Simulation summary

Q: What does GGA-PBEsol give for B20 manganese silicide in P2$_{1}$3, No. 198?
A: The density of states within about 0.2 eV of the Fermi level is 0.678 states/eV per atom, the spin polarisation near the Fermi level is -38.28 % and the largest spin moment on one atom is 0.963 μB.
In experiments on MnSi (P213), the ordered moment is 0.4 μB (B20, for Mn, approximate, low-temperature helical phase).

Q: What does r²SCAN give for CuAu-type copper indium selenide?
A: The lowest optical phonon at the zone centre (negative if imaginary) is 52.14 cm⁻¹.

Q: What does GGA-PBEsol give for Bi2 Hf4 K1 Na1 O12 in Pmm2, No. 25 (-0.5% biaxial strain in the (100) plane)?
A: The hole mass (harmonic mean over directions) is 1.732 m_e, the energy relative to the unstrained cell is 0.678 meV/atom and the mean in-plane stress, positive in tension is -1.333 GPa.

Q: What does GGA-PBEsol give for indium gallium aluminum antimonide (In$_{2}$GaAlSb$_{4}$) in P3m1, No. 156 (+2.4% biaxial strain in the (0001) plane, other dimensions held)?
A: The energy relative to the unstrained cell is 11.97 meV/atom and the mean in-plane stress, positive in tension is 2.405 GPa.

Task: estimate the GGA-PBEsol result for TiIrO4 in Cmmm (+1.5% uniaxial strain along [001]).
Answer: volume 11 Å³/atom

Q: What does Stillinger-Weber (force field) give for a two-dimensional crystal of tungsten molybdenum sulfide (WMoS$_{4}$) (+0.5% biaxial strain in its plane)?
A: The energy relative to the unstrained cell is 0.626 meV/atom and the mean in-plane stress, positive in tension is 0.703 N/m.

Q: What does r²SCAN give for intermetallic NiSn$_{4}$ in Ccce, No. 68?
A: The volume is 23 Å³/atom.

Task: estimate the GGA-PBEsol result for Br3 Cs2 I3 Pb2 in Cmmm, No. 65 (+1.5% biaxial strain in the (010) plane).
Answer: longest distance from Br to its first shell of neighbours 3.037 Å and strain normal to the (010) plane -0.302 %